According to HSE06 at r2SCAN's lattice, a nitrogen substitutional on oxygen neighboring a silicon substitutional on hafnium (N_{O}–Si_{Hf}) in o-hafnium(IV) oxide [Pca2_1] (charge +1, at a 3-fold site of O, C1 symmetry, local vibrational mode: the 2nd highest of 3, mainly a stretch of O-Si) (remark: its lab check passed, but had no case like this) has a harmonic frequency ω of 879 1/cm.

At the PBEsol level, the band of the rock of CH3 bonded to Si (the highest in wavenumber of 3 such; 3 modes per cell) at the reacting site before the step O-SiMe3* + InMe3 → O-InMe2* + SiMe4 (earlier: SiMe3(NMe2) binds at O-H and loses NMe2 as HNMe2) on α-cristobalite SiO2(101) with 4.9 single silanols per nm² (1.6 nm² cell) (remark: such values missed their lab check in r2SCAN+rVV10) shows an intensity-weighted band centre (harmonic) of 831 1/cm.

At the r2SCAN+rVV10 level, a gain peak (mostly the C-H stretch of CH3 bonded to N) in the infrared difference spectrum (after less before, reacting groups only, field normal to the surface, 20 cm-1 line width) of the step Hf(NMe2)4 → Hf(NMe2)3* + NMe2* on bare Ir(111) surface (lateral cell size 1.0 nm²) (remark: such values missed their lab check in r2SCAN+rVV10; the product may have lower forms) shows a harmonic frequency ω of 2990 1/cm.

At the rev-vdW-DF2 level, the band of the rock of CH3 bonded to Si (the higher in wavenumber of 2 such; 3 modes per cell) at the reacting site after the step Si-H* + SiMe3(NMe2) → Si-SiMe3* + HNMe2 on fully H-covered Si(111) surface (one terminal H per first-layer Si) (lateral cell size 1.2 nm²) (remark: the product may have lower forms) shows an intensity-weighted band centre (harmonic) of 834 1/cm.

At the rev-vdW-DF2 level, the band of the antisymmetric stretch of H bonded to two B (one mode per cell) at the reacting site after the step N-H* + B2H6 → N-B2H5* + H2 on β-Si3N4(0001) with surface densities of 6.0 nm⁻² for NH2 and 6.0 nm⁻² for NH (lateral cell size 1.5 nm²) (remark: such values missed their lab check in r2SCAN+rVV10; the product may have lower forms) shows a harmonic frequency ω of 1663 1/cm.

At the rev-vdW-DF2 level, the band of the bend of CH bonded to two C and Ru (mixed with the C-C stretch of CH bonded to two C and Ru; umbrella of CH3 bonded to C; the highest in wavenumber of 5 such; 2 modes per cell) at the reacting site after the step O-H* + Ru(EtCp)2 → O-Ru(EtCp)* + EtCpH on hydroxylated α-Al2O3(0001), with 15.3 bridging OH per nm² (1.4 nm² cell) (remark: such values missed their lab check in r2SCAN+rVV10; the product may have lower forms) shows an intensity-weighted band centre (harmonic) of 1352 1/cm.

According to HSE06, a nitrogen substitutional on sulfur neighboring a tantalum substitutional on tungsten (N_{S}–Ta_{W}) in 2H-tungsten(IV) sulfide (2H polytype, at the measured lattice, charge 0, Cs symmetry, local vibrational mode: the 2nd highest of 4, mainly a stretch of Ta-N) has a harmonic frequency ω of 617 1/cm.

At the HSE06 at r2SCAN's lattice level, gallium on the arsenic site neighboring a nitrogen substitutional on arsenic (Ga_{As}–N_{As}) in GaAs (gallium monoarsenide) (charge 0, Cs symmetry, local vibrational mode: the highest of 3) (remark: the ground state's spin is unsure; another spin is lower in r2SCAN) shows a harmonic wavenumber for a supercell of 64 lattice sites with single-k-point sampling of 463 1/cm.

At the r²SCAN level, F on O's site next to Si on In's site in bixbyite In2O3 [Ia-3] (charge +2, C1 symmetry, local vibrational mode: the 3rd highest of 5) (remark: its lab check passed, but had no case like this) shows a harmonic frequency ω of 745 1/cm and an ω_harm (defect ²⁸Si → ³⁰Si) of 737 1/cm.

According to rev-vdW-DF2, the band of the bend of OH bonded to three La (mixed with the bend of OH bonded to Hf and two La; the 2nd highest in wavenumber of 3 such; 2 modes per cell) at the reacting site after the step O-H* + HfCl4 → O-HfCl3* + HCl on hydroxylated hexagonal La2O3(0001) at a coverage of 10.0 OH per nm² (lateral cell size 1.2 nm²) (remark: such values missed their lab check in r2SCAN+rVV10; one of several forms of this termination; the product may have lower forms) has an intensity-weighted band centre (harmonic) of 625 1/cm.

According to r2SCAN+rVV10, the band of the antisymmetric C-H stretch of CH3 bonded to N (the 2nd highest in wavenumber of 3 such; 7 modes per cell) at the reacting site after the step Ta(NMe2)5 → Ta(NMe2)4* + NMe2* on bare Ru(0001) surface (lateral cell size 1.0 nm²) (remark: such values missed their lab check in r2SCAN+rVV10; the product may have lower forms) has an intensity-weighted band centre (harmonic) of 3001 1/cm, an anharmonic vibrational frequency in the Morse approximation of 2867 1/cm and a harmonic wavenumber with deuterium substituted for hydrogen of 2221 1/cm.

At the RPBE at r2SCAN's lattice level, Sc on Si's site next to interstitial F in 4H-SiC [P63mc] (4H polytype, charge -2, Cs symmetry, local vibrational mode: the 2nd highest of 4, mostly of atoms other than the defect's F) shows a harmonic frequency ω of 1039 1/cm.